Simulation summary

- Cu5Mn (Cmmm): r2SCAN meta-GGA Mn-site Vzz -0.49 ×10²¹ V/m², electric field gradient asymmetry η at the manganese nucleus 0.52, magnitude of e²qQ/h at the Mn site 3.88 MHz, highest ν_NQR(Mn) 1.11 MHz
- RhCu5 (Cmmm): r2SCAN meta-GGA Rh-site Vzz -2.52 ×10²¹ V/m², electric field gradient asymmetry η at the rhodium nucleus 0.22
- Al3Pd2 (I4/mmm): r2SCAN meta-GGA Pd-site Vzz -3.02 ×10²¹ V/m², electric field gradient asymmetry η at the palladium nucleus 0.00, magnitude of e²qQ/h at the Pd site 48.2 MHz, highest ν_NQR(Pd) 14.4 MHz
- BaAsSe3 (P21/c): r2SCAN+rVV10 Ba-site Vzz -3.86 ×10²¹ V/m², electric field gradient asymmetry η at the barium nucleus 0.13, magnitude of e²qQ/h at the Ba site 22.0 MHz, highest ν_NQR(Ba) 11.0 MHz, As-site Vzz -0.76 ×10²¹ V/m², electric field gradient asymmetry η at the arsenic nucleus 0.89
- Sn2PdSc (P4/mmm): r2SCAN meta-GGA Sc-site Vzz 0.25 ×10²¹ V/m², electric field gradient asymmetry η at the scandium nucleus 0.00, magnitude of e²qQ/h at the Sc site 1.32 MHz, highest ν_NQR(Sc) 0.283 MHz, Pd-site Vzz 0.61 ×10²¹ V/m², electric field gradient asymmetry η at the palladium nucleus 0.00
- Sr2Ni4BiSb3 (P-4m2): r2SCAN meta-GGA Sr-site Vzz 1.44 ×10²¹ V/m², electric field gradient asymmetry η at the strontium nucleus 0.25, magnitude of e²qQ/h at the Sr site 10.6 MHz, highest ν_NQR(Sr) 1.76 MHz, Bi-site Vzz -55.3 ×10²¹ V/m², electric field gradient asymmetry η at the bismuth nucleus 0.00
- ScBiRb2Te4 (P2/m): r2SCAN+rVV10 Bi-site Vzz 5.22 ×10²¹ V/m², electric field gradient asymmetry η at the bismuth nucleus 0.53, magnitude of e²qQ/h at the Bi site 53.3 MHz, highest ν_NQR(Bi) 8.67 MHz, Sc-site Vzz -0.50 ×10²¹ V/m², electric field gradient asymmetry η at the scandium nucleus 0.93
- Pd3Ni3Ge2Si (P-62m): r2SCAN meta-GGA Ni-site Vzz -0.76 ×10²¹ V/m², electric field gradient asymmetry η at the nickel nucleus 0.05, magnitude of e²qQ/h at the Ni site 2.99 MHz, highest ν_NQR(Ni) 1.50 MHz, Pd-site Vzz 2.54 ×10²¹ V/m², electric field gradient asymmetry η at the palladium nucleus 0.99
- Mo3V2Ta2 (C2/m): r2SCAN meta-GGA Ta-site Vzz -0.98 ×10²¹ V/m², electric field gradient asymmetry η at the tantalum nucleus 0.05, magnitude of e²qQ/h at the Ta site 75.4 MHz, highest ν_NQR(Ta) 16.2 MHz, V-site Vzz -0.33 ×10²¹ V/m², electric field gradient asymmetry η at the vanadium nucleus 0.49
- Nb3BiO9 (P21/m): r2SCAN meta-GGA Bi-site Vzz 14.5 ×10²¹ V/m², electric field gradient asymmetry η at the bismuth nucleus 0.25, magnitude of e²qQ/h at the Bi site 148 MHz, highest ν_NQR(Bi) 24.5 MHz
- NbV2Ga2 (P4/mbm): r2SCAN meta-GGA Nb-site Vzz 1.69 ×10²¹ V/m², electric field gradient asymmetry η at the niobium nucleus 0.52, magnitude of e²qQ/h at the Nb site 13.0 MHz, highest ν_NQR(Nb) 2.13 MHz, V-site Vzz -2.15 ×10²¹ V/m², electric field gradient asymmetry η at the vanadium nucleus 0.91
- Co7W (P-6m2): r2SCAN meta-GGA W-site Vzz -6.45 ×10²¹ V/m², electric field gradient asymmetry η at the tungsten nucleus 0.00
- PaInGe2O8 (I-4m2): r2SCAN meta-GGA In-site Vzz 7.69 ×10²¹ V/m², electric field gradient asymmetry η at the indium nucleus 0.00, magnitude of e²qQ/h at the In site 144 MHz, highest ν_NQR(In) 23.9 MHz, Pa-site Vzz 11.9 ×10²¹ V/m², electric field gradient asymmetry η at the protactinium nucleus 0.00
- Ga8Cu4Yb (I4/mmm): r2SCAN meta-GGA Cu-site Vzz -1.89 ×10²¹ V/m², electric field gradient asymmetry η at the copper nucleus 0.36, magnitude of e²qQ/h at the Cu site 10.1 MHz, highest ν_NQR(Cu) 5.15 MHz
- AuPd6Mn2 (Fmmm): r2SCAN meta-GGA Mn-site Vzz -1.22 ×10²¹ V/m², electric field gradient asymmetry η at the manganese nucleus 0.20, magnitude of e²qQ/h at the Mn site 9.74 MHz, highest ν_NQR(Mn) 2.90 MHz
- Li3NbO4 (C2/m): r2SCAN meta-GGA Nb-site Vzz -18.1 ×10²¹ V/m², electric field gradient asymmetry η at the niobium nucleus 0.39, magnitude of e²qQ/h at the Nb site 140 MHz, highest ν_NQR(Nb) 23.0 MHz
- Zn2AuSc3 (P-3m1): r2SCAN meta-GGA Zn-site Vzz 0.04 ×10²¹ V/m²
- VTi5Sb2 (P-4m2): r2SCAN meta-GGA V-site Vzz -1.52 ×10²¹ V/m², electric field gradient asymmetry η at the vanadium nucleus 0.00, magnitude of e²qQ/h at the V site 1.91 MHz, highest ν_NQR(V) 0.410 MHz, Sb-site Vzz -3.13 ×10²¹ V/m², electric field gradient asymmetry η at the antimony nucleus 0.18
- Li2SrTiO4 (P3121): r2SCAN meta-GGA Li-site Vzz -0.145 ×10²¹ V/m², electric field gradient asymmetry η at the lithium nucleus 0.44, magnitude of e²qQ/h at the Li site 0.140 MHz, highest ν_NQR(Li) 0.072 MHz, Sr-site Vzz 6.41 ×10²¹ V/m², electric field gradient asymmetry η at the strontium nucleus 0.71
- ZnNiSrBa (R3m): r2SCAN+rVV10 Zn-site Vzz 6.64 ×10²¹ V/m², electric field gradient asymmetry η at the zinc nucleus 0.00, magnitude of e²qQ/h at the Zn site 19.6 MHz, highest ν_NQR(Zn) 5.88 MHz
- W5Ti (Cmmm): r2SCAN meta-GGA Ti-site Vzz 0.44 ×10²¹ V/m², electric field gradient asymmetry η at the titanium nucleus 0.41, magnitude of e²qQ/h at the Ti site 2.64 MHz, highest ν_NQR(Ti) 0.555 MHz
- Os2NdB2 (Fddd): r2SCAN meta-GGA B-site Vzz -1.33 ×10²¹ V/m², electric field gradient asymmetry η at the boron nucleus 0.68, magnitude of e²qQ/h at the B site 1.30 MHz, highest ν_NQR(B) 0.699 MHz
- InCu5Sc6 (Cmmm): r2SCAN meta-GGA In-site Vzz -2.16 ×10²¹ V/m², electric field gradient asymmetry η at the indium nucleus 0.41, magnitude of e²qQ/h at the In site 40.3 MHz, highest ν_NQR(In) 6.62 MHz
- BeCdO2 (Pna21): r2SCAN meta-GGA Cd-site Vzz 4.63 ×10²¹ V/m², electric field gradient asymmetry η at the cadmium nucleus 0.69, Be-site Vzz -0.068 ×10²¹ V/m², electric field gradient asymmetry η at the beryllium nucleus 0.75, magnitude of e²qQ/h at the Be site 0.087 MHz, highest ν_NQR(Be) 0.047 MHz
- TcHF6 (P-1): r2SCAN+rVV10 Tc-site Vzz 0.96 ×10²¹ V/m², electric field gradient asymmetry η at the technetium nucleus 0.72, magnitude of e²qQ/h at the Tc site 2.99 MHz, highest ν_NQR(Tc) 0.477 MHz, H-site Vzz 0.98 ×10²¹ V/m², electric field gradient asymmetry η at the hydrogen nucleus 0.23
- USc3Li3Se8 (R-3m): r2SCAN meta-GGA Li-site Vzz 0.017 ×10²¹ V/m², electric field gradient asymmetry η at the lithium nucleus 0.79, magnitude of e²qQ/h at the Li site 0.016 MHz, highest ν_NQR(Li) 0.009 MHz, Sc-site Vzz 0.56 ×10²¹ V/m², electric field gradient asymmetry η at the scandium nucleus 0.53
- CuPd2Y2 (C2/m): r2SCAN meta-GGA Cu-site Vzz 4.16 ×10²¹ V/m², electric field gradient asymmetry η at the copper nucleus 0.79, magnitude of e²qQ/h at the Cu site 22.1 MHz, highest ν_NQR(Cu) 12.2 MHz
- SnLa4Te2Se (P2/m): r2SCAN+rVV10 Sn-site Vzz 1.17 ×10²¹ V/m², electric field gradient asymmetry η at the tin nucleus 0.49, Se-site Vzz -2.11 ×10²¹ V/m², electric field gradient asymmetry η at the selenium nucleus 0.10
- strontium titanate (P4mm): r2SCAN meta-GGA Sr-site Vzz -0.006 ×10²¹ V/m², electric field gradient asymmetry η at the strontium nucleus 0.00, magnitude of e²qQ/h at the Sr site 0.046 MHz, highest ν_NQR(Sr) 0.008 MHz, Ti-site Vzz 0.28 ×10²¹ V/m², electric field gradient asymmetry η at the titanium nucleus 0.00
- In2Ca2O5 (Ima2): r2SCAN meta-GGA Ca-site Vzz -3.95 ×10²¹ V/m², electric field gradient asymmetry η at the calcium nucleus 0.83, magnitude of e²qQ/h at the Ca site 3.90 MHz, highest ν_NQR(Ca) 0.774 MHz
- KN5 (Pnma): r2SCAN meta-GGA K-site Vzz 1.22 ×10²¹ V/m², electric field gradient asymmetry η at the potassium nucleus 0.67, magnitude of e²qQ/h at the K site 1.78 MHz, highest ν_NQR(K) 0.955 MHz
- K2TiTe2Se (P-1): r2SCAN+rVV10 Ti-site Vzz 3.68 ×10²¹ V/m², electric field gradient asymmetry η at the titanium nucleus 0.08, magnitude of e²qQ/h at the Ti site 22.0 MHz, highest ν_NQR(Ti) 4.70 MHz, Se-site Vzz -2.91 ×10²¹ V/m², electric field gradient asymmetry η at the selenium nucleus 0.93